Computed values

At the r2SCAN level, Au on Zr's site in monoclinic ZrO2 (P21/c) shows a gold Bader net charge at a total defect charge of +1 of 1.71 e, a gold Bader net charge at a total defect charge of -1 of 1.24 e, a gold Bader net charge at a total defect charge of -2 of 0.93 e and a gold Bader net charge at a total defect charge of -3 of 0.41 e.
At the transition-state theory on HSE06-D3(BJ)//r2SCAN+rVV10 level, the reaction [C6H6N]* + Ti(NMe2)4 → NMe2* + [C6H6N]Ti(NMe2)3 (Ti(NMe2)4 = tetrakis(dimethylamido)titanium) at a full inhibitor layer of aniline (bound by aniline + OH* → C6H6N* + H2O; 2.7 per nm²), less one molecule per cell, on amorphous TiO₂ film surface with an areal OH density of 4.1/nm² (at a gas pressure of 10 Pa, in a 1.46 nm² simulation cell) (remark: not checked against measurements; no saddle was found; one patch of a glass that a learned potential made; the products lie above the transition state; with estimated vibrations) shows a log10 γ (γ = reaction probability per collision) at 250 °C of -2.1.